Au3Ag3Sn2 (Pm), fixed Au3Cu3Sn2 cell by DFT-PBE => mean distance to the closest neighbouring atom 2.804 angstrom, average Ag-site bond length (11 nearest neighbors) 2.878 angstrom
CdInGaSe4 (I-4) by DFT-r2SCAN => calculated minimum direct band gap 1.648 eV
TiWRu2 (P4/mmm) by DFT-PBEsol (remark: without LO-TO splitting) => top zone-centre optical mode 271 cm⁻¹
zinc-blende indium arsenide, uniaxial strain ∥ [111]: +2% by PET-MAD-S 1.6+D3(BJ) (machine-learned potential) => E(ε) − E(0) 2.930 meV atom⁻¹, uniaxial tensile stress (negative in compression) 1.688 GPa
ordered In0.5Ga0.5P0.5Sb0.5 (Pmm2), (100) in-plane biaxial strain of +2.4% by PBEsol+D3(BJ) => cell volume per atom 26.9 Å3/atom
MgAg (R-3m) by DFT-PBEsol (remark: doubtful) => structural energy difference relative to the P3m1 form -53.52 meV atom⁻¹
tungsten trisulfide (P6/mmm), at 3 GPa by DFT-r2SCAN => density of states N(E) averaged over approximately E_F ± 0.4 eV 0.467 states/eV per atom
Zr3Se5S, 2D sheet by revTPSS => calculated bandgap energy 0.66 eV